Simulation summary

DFT-LDA predicts that ThCr2Si2-type BaCu2S2 (+5.4% shear strain between [001] and [100]) has an elastic strain energy of 5.614 meV per atom and a shear stress of 1.873 GPa. optB88-vdW gives cubic Ni2CoSi (#216) an average DOS within approximately ±0.2 eV of the Fermi level of 1.042 states/eV per atom and a mean Fermi speed of 1.950 10⁵ m/s. HSE gives Ca2SiO4 (I4/mmm) (at 16 GPa) a unit cell dimension a of 3.471 angstrom, a c-axis lattice parameter of 11.39 angstrom, a ρ_calc of 4.168 g/cm³ and an average nearest-neighbor distance ⟨dNN⟩ of 1.892 angstrom. Experiment gives Ca2SiO4 (K2NiF4 type, I4/mmm) a = 3.564, c = 11.66 Å (synthesized at 22-26 GPa, powder X-ray diffraction). Experiment gives Ca2SiO4 (larnite (β), P21/c) at ambient pressure a density of 3.33 g/cm³ (X-ray density). GGA-PBEsol gives AsP (C2/m) an average volume per atom of 18.2 Å3/atom.